Calculated properties

Q: What does MACE-MPA-0 (machine-learned potential) give for YAuOTe (P3m1)?
A: The c11 is 74.44 GPa, the c12 is 58.55 GPa, the c13 is 29.13 GPa, the c33 is 81.96 GPa and the c44 is -154.8 GPa.

Task: estimate the PET-OMat-S (machine-learned potential) result for MnPtIn (P63/mmc).
Answer: c11 147.6 GPa, c12 170.8 GPa, c13 56.32 GPa, c33 170.5 GPa and c44 11.77 GPa

Task: estimate the DFT-PBEsol result for B2 RuTa (remark: doubtful: the cell is unstable against strain in DFT).
Answer: c11 142.3 GPa, c12 340.8 GPa and c44 91.72 GPa

Task: estimate the PET-OMat-S (machine-learned potential) result for YFeTe3 (#221).
Answer: c11 48.36 GPa, c12 44.13 GPa and c44 -4.42 GPa

Q: What does PET-MAD-S 1.6 (machine-learned potential) give for KGaHg2 (#216) (at the lattice parameters of KIn2Ga)?
A: The c11 is 23.96 GPa, the c12 is 22.94 GPa and the c44 is -20.06 GPa.

Task: estimate the PET-OMat-S (machine-learned potential) result for AuAl2 (#225) (at the lattice parameters of AuIn2).
Answer: c11 -2.53 GPa, c12 -10.75 GPa and c44 13.68 GPa

Q: What does PET-OMat-S (machine-learned potential) give for ordered Mg0.5Zn0.5Se (#166) (remark: doubtful: the cell is unstable against strain in DFT)?
A: The c11 is 93.86 GPa, the c12 is 51.54 GPa, the c13 is 34.14 GPa, the c33 is 105.4 GPa and the c44 is 8.39 GPa.

Task: estimate the MACE-MPA-0 (machine-learned potential) result for ordered PbHf0.5Ti0.5O3 (#99).
Answer: c11 240.1 GPa, c12 75.10 GPa, c13 80.38 GPa, c33 104.3 GPa and c44 -126.4 GPa